First-principles data

* monoclinic Al3As2InP2 [No. 6], ε_biax = +2.4% in the (001) plane, all other strains zero: LDA m_e* 0.09 mₑ
* stibiocolumbite (NbO4Sb), ε_biax = +1% in the (001) plane, all other strains zero: r2SCAN computed direct band gap 3.172 eV; vs measured: unstrained NbO4Sb (Pna21): band gap 3.12 eV (powder)
* tetragonal Co3MoRh3Ti [No. 99]: PET-OMat-S (machine-learned potential) formation enthalpy -0.3 eV atom⁻¹
* tetragonal AgAs2 [No. 140]: MACE-MPA-0 (machine-learned potential) min. optical phonon freq. at Γ (imag. as negative) -115.3 cm^-1
* rhombohedral CdCl2 [No. 166], +3% [0001]/[1-100] shear strain: PBE+D3(BJ) (remark: without LO-TO splitting) ω_max(Γ) 225 cm^-1
* A15 SiTa3: PW91 computed energy band gap 0.0 eV; vs measured: band gap 0 eV (A15, a metal, no gap)
* rhombohedral CrNaSSe [No. 160]: PBE+U magnetization M 0.8 μ_B/atom
* orthorhombic BRe3 [No. 63], -1.5% strain along the [100] axis, no transverse cell relaxation: PBEsol average nearest-neighbour interatomic distance 2.210 Å, shortest B–neighbor distance in the first coordination shell 2.197 Å, maximum distance from B to its first-shell neighbors 2.223 Å